HSE06 predicts that copper(I) hexafluoroantimonate in R-3 has a max. atomic spin moment ms of 0.000 Bohr magnetons.
HSE06 predicts that the (100) CoGaGe surface in P4/nmm (3.9 Å thick) (remark: doubtful) has a max. atomic spin moment ms of 1.720 Bohr magnetons.
r2SCAN predicts that the (11-20) BaMnP2S8 surface in P-3 (8.7 Å thick) has a max. atomic spin moment ms of 3.868 Bohr magnetons.
r2SCAN gives Na6FeS4 in P63mc a max. atomic spin moment ms of 3.353 Bohr magnetons.
HISS gives the (101) surface of U2N2Te in I4/mmm (11.0 Å film) a max. atomic spin moment ms of 1.645 Bohr magnetons.
r2SCAN gives MgV2HfO6 in R3 a max. atomic spin moment ms of 1.661 Bohr magnetons.
PBEsol gives the (11-20) surface of KErTe2 in R-3m (4.4 Å film) a max. atomic spin moment ms of 2.660 Bohr magnetons.
OFR2 predicts that americium(III) chloride in P6_3/m has a max. atomic spin moment ms of 6.015 Bohr magnetons.
HSE06 gives the neutral Sr vacancy (V_Sr) (site 1 of 5) in ordered Sr1.25Ca0.75Si in Pm (24-atom simulation cell) (remark: doubtful: differences from other cells or methods may come from unequal k-meshes, smearings or other settings) a max. atomic spin moment ms of 0.182 Bohr magnetons.
r2SCAN gives Re substituting for Mg in Mg2SiO4 in Fd-3m (1 in 8) (remark: doubtful) a max. atomic spin moment ms of 0.627 Bohr magnetons.
r2SCAN gives the (100) Cs4RhO4 surface in I4/m (8.6 Å thick) (remark: not the ground state) a max. atomic spin moment ms of 1.444 Bohr magnetons.
LDA+U gives the (10-10) surface of U3O8 in P-62m (11.7 Å film) a max. atomic spin moment ms of 0.838 Bohr magnetons.
PBEsol predicts that Co2AsO4Cl in P2_1/m has a max. atomic spin moment ms of 2.472 Bohr magnetons.
HSE06 predicts that the (110) surface of Rb2RhCo2S4 in Fmmm (4.9 Å film) has a max. atomic spin moment ms of 1.950 Bohr magnetons.
rVV10 gives a sheet of TiVPtSe6 in Cm (2 layers) a max. atomic spin moment ms of 1.088 Bohr magnetons.
r2SCAN+rVV10 predicts that the (010) Ca2NiWO6 surface in P2_1/c (11.0 Å thick) has a max. atomic spin moment ms of 1.674 Bohr magnetons.
r2SCAN+rVV10 gives Rb substituting for Sr in Sr2CoNbO6 in Fm-3m (1 in 8) a max. atomic spin moment ms of 3.129 Bohr magnetons.
HSE12s gives LaCrF6 in Fm-3m a max. atomic spin moment ms of 2.609 Bohr magnetons.
In the lab, MnTe (NiAs type, P63/mmc) shows an ordered moment of 5 μB (for Mn). LDA+U predicts that manganese telluride in I-4m2 has a max. atomic spin moment ms of 4.435 Bohr magnetons.
HISS predicts that Na3CrSiCO7 in P2_1/m has a max. atomic spin moment ms of 2.567 Bohr magnetons.
PBEsol predicts that the neutral Ba vacancy (V_Ba) in Ba2YbTaO6 in I4/mmm (30-atom simulation cell) has a max. atomic spin moment ms of 0.949 Bohr magnetons.
PBEsol gives the (110) zircon-type holmium arsenate surface (5.0 Å thick) a max. atomic spin moment ms of 3.836 Bohr magnetons.
HSE06 predicts that MnNiSTe in R3m (remark: doubtful) has a max. atomic spin moment ms of 4.318 Bohr magnetons.
HSEsol gives an atomically thin sheet of WV3Se8 in Cm (2L) a max. atomic spin moment ms of 1.382 Bohr magnetons.
HSE06 gives MnSn4TeSe4 in I4/m a max. atomic spin moment ms of 4.518 Bohr magnetons.
SCAN+rVV10 predicts that Rb2MnCl5Br in I4mm has a max. atomic spin moment ms of 2.998 Bohr magnetons.
HSE06 gives the (111) surface of Co6BSn2 in Fm-3m (8.6 Å film) a max. atomic spin moment ms of 1.944 Bohr magnetons.
r2SCAN+D3(BJ)-ATM gives Ca2RuAgO6 in R3 a max. atomic spin moment ms of 1.248 Bohr magnetons.
optB88-vdW+U+SOC predicts that M'-gadolinium tantalate has a max. atomic spin moment ms of 6.794 Bohr magnetons and a highest atom-resolved orbital moment mL in absolute value of 0.009 Bohr magnetons.
HSE06+D3(BJ) predicts that VSn2S5Se in Cm has a max. atomic spin moment ms of 1.141 Bohr magnetons.
PBEsol predicts that a Si dopant on an As site (Si_As) in Rb2SrCaAs2 in P-4m2 (1/8 substitution) (remark: doubtful: differences from other cells or methods may come from unequal k-meshes, smearings or other settings) has a max. atomic spin moment ms of 0.443 Bohr magnetons.
PBEsol gives the (11-20) surface of CaPuO4 in R-3m (3.8 Å film) a max. atomic spin moment ms of 1.874 Bohr magnetons.